Computed values

| crystal | symmetry | system | theory | remark | result | observed |
|---|---|---|---|---|---|---|
| TaWSe2Te2 | P3m1 | - | v2-sregTM | - | D(E) averaged from about 0.2 eV below to about 0.2 eV above EF 0.494 states/eV per atom | - |
| Be4 Mg1 S1 Se4 | I-4m2, no. 119 | - | HSE06 hybrid DFT | without LO-TO splitting | maximum zone-center phonon frequency (no LO-TO splitting) 603 cm^-1 | - |
| Ga2 La1 Pd1 Si1 | I4mm, no. 107 | - | r2SCAN meta-GGA | - | D(E) averaged from about 0.2 eV below to about 0.2 eV above EF 0.309 states/eV per atom | - |
| Mo1 Ru2 Ti3 | Cmmm, no. 65 | - | BEEF-vdW | - | D(E) averaged from about 0.2 eV below to about 0.2 eV above EF 0.803 states/eV per atom | - |
| hexagonal Ge₂Bi₂Te₅ | P-3m1, no. 164 | - | r²SCAN+rVV10 | - | D_calc 7.118 g/cm3; average nearest-neighbor distance 3.008 Å; a 4.299 Å; cell length c 17.51 Å; average distance from the Te site to its first coordination shell 3.071 Å | density 7.17 g/cm³ (trigonal, 293 K, calculated from lattice parameters), a = 4.299, c = 17.335 Å (trigonal, XRD) |
| Ge1 Ti7 | Pm-3, no. 200 | - | r2SCAN meta-GGA | - | softest optical mode frequency at q = 0 (negative if unstable) 92.27 cm^-1 | - |
| Si2 V3 | P4/mbm, no. 127 | - | PET-MAD-S 1.6 (machine-learned potential) | - | VRH shear modulus G 117.6 GPa; Young's modulus E in the Hill approximation 288.8 GPa; single-crystal elastic constant C11 329.3 GPa; single-crystal elastic constant C12 136.4 GPa; single-crystal elastic constant C13 96.57 GPa; single-crystal elastic constant C33 285.3 GPa | - |
| Bi4 Cd2 Pb1 Sn1 | I-4, no. 82 | - | r2SCAN meta-GGA | - | D_calc 7.370 g/cm3; average nearest-neighbor distance 2.919 Å; a 6.792 Å; cell length c 13.55 Å; average nearest-neighbor distance around Sn (CN = 4) 2.930 Å; average nearest-neighbor distance around Pb (CN = 4) 3.015 Å | - |
| CaZn3Bi2N6 | P1 | - | r²SCAN+D3(BJ)-ATM | - | V/N 14.6 Å³ per atom | - |
| Al1 N2 Ta2 V1 | P4/nmm, no. 129 | - | PET-MAD-S 1.6 (machine-learned potential) | - | V/N 11.8 Å³ per atom | - |
| Bi1 Mg4 P2 Rb1 | R-3m, no. 166 | - | r2SCAN meta-GGA | - | heat of formation -0.63 eV atom⁻¹ | - |
| Hg3 S1 Se2 | I-4m2, no. 119 | with the lattice vectors of Cd₃SSe₂ | HSE06 hybrid DFT | - | theoretical energy gap 0.00 eV | - |
| MoAl | P4/nmm | - | DFT (PBEsol) | - | theoretical energy gap 0.00 eV | - |
| Ag1 Au1 Hf1 Zn1 | F-43m, no. 216 | - | WC | - | K0 155 GPa | - |
| Co2 Ru1 W1 | P4/mmm, no. 123 | - | BEEF-vdW | - | single-crystal elastic constant C13 186.0 GPa; single-crystal elastic constant C33 423.0 GPa; single-crystal elastic constant C44 200.8 GPa; Poisson's ratio νH in the Hill approximation 0.263; vL (polycrystal) 6.052 km/s; transverse acoustic velocity vT in polycrystalline form 3.431 km/s | - |
| Nb2 Ta1 W5 | I4/mmm, no. 139 | with the lattice vectors of TaW₅Mo₂ | r2SCAN meta-GGA | - | phonon-limited basal-plane resistivity at room temperature 3.598 μΩ·cm; phonon-limited electrical resistivity ρc at room temperature 3.627 μΩ·cm; electron-phonon coupling constant λ 0.199; electron mean free path at room temperature 23.89 nm | - |
| C1 Cl2 Lu1 Sc1 | P2/m, no. 10 | - | MS-PBEl | doubtful: it includes the strain energy of another functional's geometry | heat of formation -1.56 eV atom⁻¹ | - |
| Ca3 Ga1 Hg2 | P4/mmm, no. 123 | with the lattice vectors of Ca₃Ag₂Ga | HSE06 hybrid DFT | without LO-TO splitting | maximum zone-center phonon frequency (no LO-TO splitting) 177 cm^-1 | - |
| Cl1 Hg1 I1 O2 Pb1 Sr1 | Cm, no. 8 | - | r2SCAN meta-GGA | - | softest optical mode frequency at q = 0 (negative if unstable) 52.72 cm^-1 | - |
| Ag6 Al1 Mg1 | P-6m2, no. 187 | - | r2SCAN meta-GGA | - | D(E) averaged from about 0.2 eV below to about 0.2 eV above EF 0.321 states/eV per atom | - |
| Ag5 Au3 V2 | Amm2, no. 38 | - | r2SCAN meta-GGA | - | average nearest-neighbor distance around Ag (CN = 12) 2.897 Å | - |
| ScTiCu4GeAl | P4/mmm | - | PBEsol+DMFT | - | maximum long-time d-shell magnetic moment in the paramagnetic phase 0.160 μB; largest instantaneous d-shell magnetic moment 1.653 μB; quasiparticle mass enhancement factor m*/mb 1.105 | - |
| Pd1 V3 | Cmmm, no. 65 | - | DFT (PBEsol) | - | softest optical mode frequency at q = 0 (negative if unstable) 17.89 cm^-1 | - |
| Cu2ZnSnS4 | I-42m | +3% uniaxial strain along [100], other dimensions held | r2SCAN meta-GGA | - | strain-induced change in total energy 5.621 meV/atom; uniaxial tensile stress (negative in compression) 2.967 GPa | - |